Q: What does r²SCAN give for ScCu4Zn in F-43m?
A: The absorption cross section per particle volume (C_abs/V) for a small sphere immersed in water, 400 to 700 nm is 17 μm²/μm³ and the absorption cross section per particle volume (C_abs/V) for a small sphere immersed in water, 700 to 1350 nm is 3.8 μm²/μm³.